Calculated properties

r²SCAN on HSE06 geometries run on c-Si, In–Se complex (In(Si)–Se(Si)), charge 0, spin 1/2, about C3v symmetry, nucleus: Se with 3 Si at 2.48 Å and 1 In at 2.74 Å, part of the defect, 2.48 Å from the atom with the most spin (remark: probably depends on the cell's size; the isotropic part lacks core polarization; in a test radical the isotropic part was over 25% off the all-electron value) finished: ⁷⁷Se isotropic hyperfine constant a_iso = 1249 MHz, ⁷⁷Se dipolar hyperfine constant T (A∥ = A_iso + 2T) = 16.8 MHz